1. B-Ta2O5 (C2/c), B on O's site, on the 8f site with 2 Ta neighbours at a mean 1.92 Å: r²SCAN shortest B–O bond length, q = -2 1.42 Å, displacement of B from the lattice site in charge state -2 1.28 Å, shortest B–O bond length, q = -3 1.45 Å, displacement of B from the lattice site in charge state -3 1.30 Å
2. orthorhombic PbZrO<sub>3</sub>, B<sub>i</sub> center: r²SCAN (remark: this charge state isn't settled) shortest B–O bond length, q = -3 1.46 Å, shortest B–O bond length, q = -5 1.49 Å